formula, method, remark, result
magnesium carbonate (101̄4)/lead(111) interface, r²SCAN+rVV10, this method failed a lab check: a work of adhesion's change between two substrates, work of separation 0.290 J/m²; work of adhesion (at most twice the metal's surface energy) 0.291 J/m²; contact angle 112 degrees
Immm V₃B₄(110) contact to P2₁2₁2₁ germanium difluoride (011), r²SCAN+rVV10 with HSE06 band edges, this method failed a lab check: a barrier's change between two metals on one substrate, electron barrier 3.20 eV; hole barrier 1.94 eV
Fd-3m NdMg2(110) on F-43m HfPdSn(110), r²SCAN+rVV10, -, shortest distance across 2.74 Å; interface dipole -1.05 eV
Fm3̄m lithium iodide (110)/I4̄2d copper indium sulfide (101) heterointerface, r²SCAN+rVV10 with HSE06 band edges, -, valence offset (film less substrate) -1.39 eV; conduction offset (film less substrate) 2.38 eV
Fm3̄m strontium telluride (100) on P4̄m2 CdZnTe₂(100) [zincblende (110)], r²SCAN+rVV10, -, work of separation 0.282 J/m²; shortest distance across 3.05 Å; interface dipole -0.869 eV
P212121 As2O5(101) on P4/nbm BaAl2Te4(100), r²SCAN+rVV10 with HSE06 band edges, -, valence offset (film less substrate) -1.89 eV; conduction offset (film less substrate) -0.116 eV
P63/mmc AuSn(10-10) on P21/c La2SiO5(010), r²SCAN+rVV10, -, shortest distance across 2.14 Å; interface dipole 1.25 eV
Fm3̄m gold(100) on P4/nmm NaMgAs(001), r²SCAN+rVV10, this method failed a lab check: work of separation, work of separation 1.02 J/m²
Fm3̄m aluminum(100) on Fm3̄m sodium iodide (100), r²SCAN+rVV10, -, shortest distance across 3.54 Å; interface dipole 0.269 eV
P4₃2₁2 zinc diphosphide (001) on R3̄m antimony telluride (0001), r²SCAN+rVV10, -, work of separation 0.362 J/m²; shortest distance across 2.79 Å; interface dipole 0.200 eV
Cmcm scandium digermanide (021) contact to R3m IGZO(112̄0), r²SCAN+rVV10 with HSE06 band edges, this method failed a lab check: a barrier's change between two metals on one substrate, electron barrier 0.00716 eV; hole barrier 2.98 eV
"Fm3̄m aluminum(110) on Pm3̄m SrTl(110), coincidence cell 3", r²SCAN+rVV10, -, work of separation 1.41 J/m²; shortest distance across 2.81 Å; contact potential 1.08 eV